Calculated properties

* Zr6CuTe2 (P-62m), (10-10) face, film thickness 13.1 Å: optB88-vdW electron work function 3.82 eV
* Au4Ag5In, film with its surfaces parallel to the (100) planes, ≈7-Å-thick layer with the outermost Ag substituted by Li, indices in the ordered crystal's lattice basis: DFT (r2SCAN) (remark: doubtful) electron work function 3.61 eV
* Hf4VN4 (I4/m), (100) surface, 13.8 Å film: DFT-PBEsol electron work function 2.67 eV
* Ag2Zn2Sn (P4/mbm), (100) face, film thickness 11.7 Å: vdW-DF3-opt1 electron work function 4.54 eV
* Ni2ZrGe2 (I4/mmm), (100) face, film thickness 7.6 Å: DFT-PBEsol electron work function 4.58 eV
* MgZrSn, film with its surfaces parallel to the (001) planes, ≈8-Å-thick layer with the outermost Sn substituted by Pb, indices in the ordered crystal's lattice basis: hybrid DFT (HSE06) electron work function 4.21 eV
* Hf2Co2In, (100) film, about 7 Å thick (on the ordered crystal's own axes), with Mn for the outermost Co: DFT-PBEsol electron work function 3.95 eV
* WB2 (R-3m), (11-20) face, film thickness 4.5 Å: DFT (r2SCAN) electron work function 5.02 eV
* CaPd4In2, film with its surfaces parallel to the (100) planes, ≈8-Å-thick layer with the outermost In substituted by Ga, indices in the ordered crystal's lattice basis: hybrid DFT (HSE06) electron work function 4.31 eV
* PtB, film with its surfaces parallel to the (100) planes, about 8 Å thick, with cobalt in place of the outermost platinum: hybrid DFT (HSE06) (remark: doubtful) electron work function 4.79 eV
* ZrTiSi, film with its surfaces parallel to the (001) planes, ≈7-Å-thick layer, indices in the ordered crystal's lattice basis: MS-PBEl electron work function 2.98 eV
* Zr2Mo2C3 (R3m), (11-20) face, film thickness 4.7 Å: hybrid DFT (HSE06) electron work function 3.32 eV